Simulation summary

Q: What does r2SCAN+rVV10 with HSE06 band edges give for F-43m TiCoSb(110) on Pm-3m BaSnO3(110), fit 3?
A: The VBM of TiCoSb relative to BaSnO3 is 2.81 eV and the CBM of TiCoSb relative to BaSnO3 is 1.62 eV.

Task: estimate the r2SCAN+rVV10 with HSE06 band edges result for KF (100) [Fm-3m] on MgS (100) [Fm-3m].
Answer: VBM of KF relative to MgS -5.08 eV and CBM of KF relative to MgS -0.515 eV

Task: estimate the r2SCAN result for NbGe2/SiGe (110).
Answer: interfacial energy 1.15 J/m²

Task: estimate the r2SCAN+rVV10 result for the TbMg (110) [Pm-3m]/BeSe (110) [F-43m] interface (remark: this method failed a lab check: work of separation).
Answer: interfacial work of separation 1.53 J/m²

Task: estimate the r2SCAN result for Co3Ni in Pm-3m, No. 221.
Answer: atomic volume 11 Å³/atom

Task: estimate the r2SCAN+rVV10 result for the AgScO2 (0001) [R-3m]/PtF4 (110) [Fdd2] interface.
Answer: interfacial work of separation 1.42 J/m², closest atomic contact across the interface 2.27 Å and interface dipole barrier -3.55 eV

Q: What does r2SCAN+rVV10 give for the RbHoS2 (10-14) [R-3m]/CdS (11-20) [P63mc] interface, lattice match 4?
A: The interfacial work of separation is 0.470 J/m², the closest atomic contact across the interface is 2.56 Å and the interface dipole barrier is -0.940 eV.

Q: What does r2SCAN+rVV10 with HSE06 band edges give for Pm-3m LaMg(110) on Cc Cu2SnS3(010) (remark: this method failed a lab check: a barrier's change between two metals on one substrate)?
A: The Schottky barrier Φn is 0.177 eV and the Schottky barrier Φp is 0.426 eV.

Task: estimate the r2SCAN+rVV10 result for Pmn21 Cu3AsS4(010) on Cmcm CaPtO3(010).
Answer: closest atomic contact across the interface 2.76 Å and interface dipole barrier 3.33 eV

Q: What does r2SCAN+rVV10 give for P6/mmm YSi2(10-10) on Pa-3 RuS2(100) (remark: this method failed a lab check: work of separation)?
A: The interfacial work of separation is 2.34 J/m².

Q: What does r2SCAN+rVV10 with HSE06 band edges give for MoTeS on ZrSSe (remark: this method failed a lab check: barrier for holes)?
A: The VBM of ZrSSe relative to MoTeS is -0.0804 eV.

Task: estimate the r2SCAN+rVV10 with HSE06 band edges result for KCuO2 (010) [Cmcm] on LiZnP (110) [F-43m].
Answer: VBM of KCuO2 relative to LiZnP -2.36 eV and CBM of KCuO2 relative to LiZnP -1.27 eV

Q: What does r2SCAN+rVV10 give for the CaF2 (110) [Fm-3m]/BaSrTi2O6 (100) [I4mm] [perovskite (110)] interface?
A: The interfacial work of separation is 1.16 J/m², the closest atomic contact across the interface is 2.09 Å and the interface dipole barrier is -1.87 eV.

Task: estimate the r2SCAN+rVV10 with HSE06 band edges result for ML MoS2/Ru (11-20) (remark: the sheet didn't stay whole; this method failed a lab check: a barrier's change between two contacts, against spectra).
Answer: Schottky barrier Φn 0.962 eV and Schottky barrier Φp 1.12 eV

Q: What does r2SCAN+rVV10 with HSE06 band edges give for La (111) deposited on orthorhombic perovskite-structured SrHfO3 (001)?
A: The Schottky barrier Φn is 0.991 eV.

Q: What does r2SCAN+rVV10 with HSE06 band edges give for MgF2 (110) [P42/mnm] on CdTe (110) [F-43m]?
A: The VBM of MgF2 relative to CdTe is -5.39 eV and the CBM of MgF2 relative to CdTe is 2.95 eV.

Task: estimate the r2SCAN+rVV10 with HSE06 band edges result for P63/mmc NiSb(0001) on Fm-3m CaF2(111) (remark: this method failed a lab check: a barrier's change between two metals on one substrate).
Answer: Schottky barrier Φn 2.57 eV and Schottky barrier Φp 6.93 eV

Task: estimate the r2SCAN result for TaB2/CdS (10-10).
Answer: interfacial energy 0.304 J/m²

Task: estimate the r2SCAN+rVV10 with HSE06 band edges result for Al (111) [Fm-3m]/GdAlO3 (100) [Pnma] (remark: this method failed a lab check: a barrier's change between two metals on one substrate; 4f levels left out).
Answer: Schottky barrier Φn 2.47 eV and Schottky barrier Φp 4.36 eV

Q: What does r2SCAN+rVV10 give for the Ge2Sb2Te5 (0001) [P-3m1]/Bi2Te3 (0001) [R-3m] interface?
A: The interfacial work of separation is 0.326 J/m², the closest atomic contact across the interface is 3.82 Å and the interface dipole barrier is 0.109 eV.

Task: estimate the r2SCAN+rVV10 result for the Ag (111) [Fm-3m]/NiTiO3 (0001) [R-3] interface (remark: this method failed a lab check: work of separation).
Answer: interfacial work of separation 1.12 J/m²

Q: What does r2SCAN+rVV10 give for the Y5Ge3 (10-10) [P63/mcm]/LaAsTe (101) [Pnma] interface (remark: this method failed a lab check: work of separation)?
A: The interfacial work of separation is 1.58 J/m².

Q: What does r2SCAN give for a Cd3Ta gate electrode on a-HfO2 (remark: a learned potential made the glass)?
A: The workfunction of the detached gate metal is 3.80 eV and the rigid work of separation is 0.950 J/m².

Task: estimate the r2SCAN+rVV10 with HSE06 band edges result for Ba2NF (10-11) [R-3m] on Bi2O2Se (101) [I4/mmm].
Answer: VBM of Ba2NF relative to Bi2O2Se -0.378 eV and CBM of Ba2NF relative to Bi2O2Se 0.513 eV